Calculated properties

Q: What does r²SCAN give for a neutral Ir vacancy defect (VIr) (site 2 of 3) in tetragonal La2TiIr4Ge3 in P-4m2 (30-atom cell)?
A: The average outward breathing displacement of the defect's nearest neighbours is -0.104 angstrom and the largest host-atom relaxation distance is 0.119 angstrom.

Q: What does r²SCAN give for a neutral Nb vacancy defect (VNb) (next to 1 C and 5 N) in orthorhombic Nb3CN2 in Cmc2_1 (24-atom cell)?
A: The average outward breathing displacement of the defect's nearest neighbours is 0.087 angstrom and the largest host-atom relaxation distance is 0.120 angstrom.

Q: What does r²SCAN give for a neutral Mo vacancy defect (VMo) (site 3 of 3) in orthorhombic NbMo5PtAg in Pmm2 (32-atom cell)?
A: The average outward breathing displacement of the defect's nearest neighbours is -0.027 angstrom and the largest host-atom relaxation distance is 0.142 angstrom.

Task: estimate the r²SCAN result for a neutral B-on-P antisite defect (BP) in orthorhombic B4P2AsSb in Pmm2 (32-atom cell).
Answer: average outward breathing displacement of the defect's nearest neighbours -0.157 angstrom and largest host-atom relaxation distance 0.201 angstrom

Q: What does PBEsol give for a neutral Ni vacancy (site 2 of 2) in CoPtNi6 in P-6m2 (24-atom cell)?
A: The average outward breathing displacement of the defect's nearest neighbours is -0.023 angstrom and the largest host-atom relaxation distance is 0.076 angstrom.

Q: What does r²SCAN give for a neutral Na vacancy defect (VNa) (site 2 of 2) in rhombohedral KNa2ScBr6 in R3 (40-atom cell)?
A: The average outward breathing displacement of the defect's nearest neighbours is 0.077 angstrom and the largest host-atom relaxation distance is 0.294 angstrom.

Q: What does r²SCAN give for a neutral Se vacancy defect (VSe) in rhombohedral Pb7S5Se2 in R-3m (42-atom cell)?
A: The average outward breathing displacement of the defect's nearest neighbours is -0.132 angstrom and the largest host-atom relaxation distance is 0.283 angstrom.

Q: What does r²SCAN+D3(BJ) give for a neutral Hf vacancy defect (VHf) in orthorhombic HfSnTe4 in Cmc2_1 (36-atom cell)?
A: The average outward breathing displacement of the defect's nearest neighbours is -0.007 angstrom and the largest host-atom relaxation distance is 0.386 angstrom.

Q: What does r²SCAN give for a neutral Ir-on-Pd antisite defect (IrPd) (next to 12 Pd) in cubic IrPd7 in Fm-3m (32-atom cell)?
A: The average outward breathing displacement of the defect's nearest neighbours is -0.021 angstrom and the largest host-atom relaxation distance is 0.021 angstrom.

Task: estimate the r²SCAN result for a neutral In vacancy defect (VIn) in cubic AgZn4In in F-43m (24-atom cell).
Answer: average outward breathing displacement of the defect's nearest neighbours -0.088 angstrom and largest host-atom relaxation distance 0.151 angstrom

Task: estimate the r²SCAN result for a neutral Pt vacancy (4-fold site) in Y2Pt3AgGe4 in P-4m2 (30-atom cell).
Answer: average outward breathing displacement of the defect's nearest neighbours 0.050 angstrom and largest host-atom relaxation distance 0.128 angstrom

Q: What does r²SCAN give for a neutral As-on-Ni antisite defect (AsNi) (4-fold site) in tetragonal La2PdNi3As4 in P-4m2 (30-atom cell)?
A: The average outward breathing displacement of the defect's nearest neighbours is 0.324 angstrom and the largest host-atom relaxation distance is 0.343 angstrom.

Task: estimate the r²SCAN result for a neutral Zr-on-Bi antisite defect (ZrBi) in trigonal Zr6FeBi2 in P31m (27-atom cell).
Answer: average outward breathing displacement of the defect's nearest neighbours 0.017 angstrom and largest host-atom relaxation distance 0.165 angstrom

Task: estimate the r²SCAN result for a neutral Ti vacancy defect (VTi) (site 1 of 2) in rhombohedral Ti4Zr2C5 in R-3m (33-atom cell).
Answer: average outward breathing displacement of the defect's nearest neighbours 0.173 angstrom and largest host-atom relaxation distance 0.182 angstrom

Task: estimate the r²SCAN result for a neutral As-on-Pt antisite defect (AsPt) in cubic PtSbAs in P2_13 (48-atom cell).
Answer: average outward breathing displacement of the defect's nearest neighbours 0.107 angstrom and largest host-atom relaxation distance 0.125 angstrom

Q: What does r²SCAN give for a neutral Ta vacancy (site 1 of 3) in Ta3MoAs3P in Cm (24-atom cell)?
A: The average outward breathing displacement of the defect's nearest neighbours is -0.070 angstrom and the largest host-atom relaxation distance is 0.129 angstrom.

Task: estimate the r²SCAN result for a neutral As vacancy defect (VAs) in monoclinic Rh2AsBi in P2_1/c (32-atom cell).
Answer: average outward breathing displacement of the defect's nearest neighbours 0.041 angstrom and largest host-atom relaxation distance 0.163 angstrom

Q: What does r²SCAN give for a neutral Si vacancy defect (VSi) (next to 3 Ge and 1 Si) in trigonal Si2GeSn in P-3m1 (32-atom cell)?
A: The average outward breathing displacement of the defect's nearest neighbours is -0.007 angstrom and the largest host-atom relaxation distance is 0.340 angstrom.

Q: What does PBEsol give for a neutral Cr vacancy defect (VCr) (14-fold site) in tetragonal Cr5Ir in P4/mmm (24-atom cell)?
A: The average outward breathing displacement of the defect's nearest neighbours is -0.011 angstrom and the largest host-atom relaxation distance is 0.035 angstrom.

Task: estimate the r²SCAN result for a neutral Ag vacancy defect (VAg) in tetragonal AuAg2 in I4/mmm (27-atom cell).
Answer: average outward breathing displacement of the defect's nearest neighbours -0.037 angstrom and largest host-atom relaxation distance 0.059 angstrom

Task: estimate the r²SCAN result for a neutral C vacancy defect (VC) in rhombohedral Hf2CN in R3m (28-atom cell).
Answer: average outward breathing displacement of the defect's nearest neighbours 0.011 angstrom and largest host-atom relaxation distance 0.130 angstrom

Q: What does rVV10 give for a neutral Zr-on-Te antisite defect (ZrTe) (site 4 of 7) in trigonal HfZr3STe7 in P3m1 (48-atom cell)?
A: The average outward breathing displacement of the defect's nearest neighbours is -0.128 angstrom and the largest host-atom relaxation distance is 0.203 angstrom.

Task: estimate the r²SCAN result for a neutral Ag vacancy defect (VAg) in tetragonal AgCu3 in P4/mmm (32-atom cell).
Answer: average outward breathing displacement of the defect's nearest neighbours -0.065 angstrom and largest host-atom relaxation distance 0.174 angstrom

Q: What does r²SCAN give for a neutral Tl vacancy defect (VTl) in trigonal KTlAu2Te2 in P-3m1 (24-atom cell)?
A: The average outward breathing displacement of the defect's nearest neighbours is -0.011 angstrom and the largest host-atom relaxation distance is 0.052 angstrom.

Task: estimate the r²SCAN result for a neutral Te-on-Sn antisite defect (TeSn) in orthorhombic Pb3SnSeTe3 in Pmm2 (32-atom cell).
Answer: average outward breathing displacement of the defect's nearest neighbours 0.101 angstrom and largest host-atom relaxation distance 0.402 angstrom

Task: estimate the r²SCAN result for a neutral Al vacancy defect (VAl) (next to 6 Al and 8 Ru) in tetragonal Ru3IrCu2Al6 in P4/mmm (48-atom cell).
Answer: average outward breathing displacement of the defect's nearest neighbours -0.032 angstrom and largest host-atom relaxation distance 0.071 angstrom

Q: What does r²SCAN give for a neutral Ga vacancy (5-fold site) in Ba2Zn4Ga3Si in P-4m2 (30-atom cell)?
A: The average outward breathing displacement of the defect's nearest neighbours is 0.308 angstrom and the largest host-atom relaxation distance is 0.315 angstrom.

Task: estimate the HSE06 result for a neutral O vacancy defect (VO) in trigonal SrSbAsO6 in P312 (27-atom cell).
Answer: average outward breathing displacement of the defect's nearest neighbours 0.025 angstrom and largest host-atom relaxation distance 0.476 angstrom

Q: What does r²SCAN+D3(BJ) give for a neutral Mo vacancy defect (VMo) (next to 5 S and 1 Se) in monoclinic Mo2Re2S7Se in Pm (24-atom cell)?
A: The average outward breathing displacement of the defect's nearest neighbours is -0.041 angstrom and the largest host-atom relaxation distance is 0.460 angstrom.

Task: estimate the r²SCAN result for a neutral Zn vacancy defect (VZn) (site 3 of 3) in tetragonal La2Zn4SnGe3 in P-4m2 (30-atom cell).
Answer: average outward breathing displacement of the defect's nearest neighbours -0.192 angstrom and largest host-atom relaxation distance 0.339 angstrom

Q: What does r²SCAN give for a neutral Y vacancy in Y2Ir3Ga in R-3m (24-atom cell)?
A: The average outward breathing displacement of the defect's nearest neighbours is -0.042 angstrom and the largest host-atom relaxation distance is 0.618 angstrom.

Task: estimate the r²SCAN result for a neutral Ti-on-Hf antisite in HfTiSi4 in F222 (36-atom cell).
Answer: average outward breathing displacement of the defect's nearest neighbours -0.050 angstrom and largest host-atom relaxation distance 0.061 angstrom